In-Ga-O in the amorphous phase (In:Ga at. ratio 3:1), In atom (with a share of the trapped electrons; neighbours O at 2.06, 2.16, 2.27 and 2.47 Å; nearest metal In at 2.80 Å; 3.88 Å from the defect) at interstitial H (charge -1; as a hydroxyl; nearest metals In at 2.7 Å, In at 2.7 Å, In at 2.7 Å, In at 2.8 Å and In at 2.9 Å); r²SCAN (remark: a learned potential made the glass; it may ionize in a larger cell; metals trap two of the electrons, and in HSE06 such forms are almost never as stable as charge +1); additional s electron count in the atom's sphere compared with its defect-free value 0.20
interstitial Ag near the interface of amorphous HfO2 on amorphous In3GaZn2O8, 0.5 Å into the amorphous In3GaZn2O8 from interface 2, bonded to 4 O at charge +3, bonded to 3 O + 1 Zn at charge +1; HSE (remark: one site in one model; this method missed its lab check); isotropic part of the 107Ag hyperfine tensor at the atom with the largest spin, charge state +2 66.2 MHz
TiBr4 adsorbed on bare RuAl(110), coverage 1.00 per nm², reacted: split into TiBr3 (on Al and Ru) and Br (on Ru), 1 Br-Ti bond opened; rev-vdW-DF2 (remark: the same calculation in r2SCAN+rVV10 missed its lab check; other products may be lower); energy change on reactive adsorption of the gas-phase molecule (negative if exothermic) -3.64 eV
non-crystalline In–Ga–Zn oxide with [In]:[Ga]:[Zn] = 2:1:1, O atom (bonded to 3 In and 1 Zn; 3.62 Å from the defect) at interstitial H (charge -1; as H on metal; nearest metals Ga at 1.6 Å, Zn at 2.4 Å, In at 2.7 Å, In at 3.3 Å and In at 3.3 Å); r²SCAN (remark: not checked against measurements; a learned potential made the glass; usually not the lowest form at this charge; without the cell's charged background, about 0.2 eV higher per unit of positive charge; with the core hole its sign may differ); O 1s BE shift (initial state only) vs. mean O BE of the defect-free film -0.18 eV; initial-state O 1s core-level binding energy shift relative to the same atom in the defect-free structure -0.20 eV